1. Hf₄Fe₃Zn (P4/mmm): GGA-PBEsol lowest zone-centre optic mode frequency (negative when imaginary) 50.18 cm-1
2. Mo₃Co₃Ag₂ (Pmm2): r²SCAN (remark: doubtful) lowest zone-centre optic mode frequency (negative when imaginary) 40.69 cm-1
3. NbCu₃Al (Cmcm): MACE-MPA-0 (machine-learned potential) lowest zone-centre optic mode frequency (negative when imaginary) 62.04 cm-1
4. Ba₄Fe (Pm3̄m): HISS lowest zone-centre optic mode frequency (negative when imaginary) 31.77 cm-1